r2SCAN on r2SCAN+rVV10 geometries predicts that a surface Au atom (bonded to 9 Au, and to Al of the adsorbate; 0.1 Å above the adsorbate-free surface's top heavy atom; one of 2 alike) beside the adsorbed product of the step AlMe3 → AlMe2* + Me* on clean Au(111) surface (adsorbate coverage of 0.86 per nm²) (remark: the real surface's full reconstruction is left out; the product may have lower forms) has a Bader effective charge of gold in the ground state of -0.35 e and a Bader charge of Au with the core hole (hole charge included) of -0.04 e. DFT (r2SCAN) gives Au interstitial in a-Ni55W45 (initial guess: largest voids, structure relaxed, mean across sites) (remark: a learned potential made the glass) an Au Bader charge at the local minimum of -0.86 e, a V_Bader(Au) at the energy minimum of 18.0 Å^3, an Au magnetic moment at the energy minimum of 0 Bohr magnetons and a nearest-neighbor distance of Au in the relaxed structure of 2.54 Å. DFT (r2SCAN) gives a gold atom occupying a niobium lattice site (AuNb) in niobium diboride (space group P6/mmm) a q_Bader(Au) of -0.12 e, a magnetic moment on the Au atom of 0 Bohr magnetons, a relaxation volume ΔV_rel of 5.0 Å^3, a nearest Au–B separation of 2.26 Å and a nearest Au–Nb separation of 2.72 Å.